First-principles data

With DFT (r2SCAN), we obtain for TbFeB4 (Pbam) a V/N of 9.6 Å^3/atom.